Computed values

Q: What does DFT (PBEsol) give for MnFeGa₂ (Fm3̄m) (on the lattice of MnFeAl2)?
A: The electronic density of states near the Fermi level (within about 0.2 eV) is 1.049 states/eV per atom, the average Fermi velocity is 2.137 10⁵ m/s, the spin polarization P close to the Fermi level is -70.81 % and the maximum site-projected spin moment is 2.243 μB.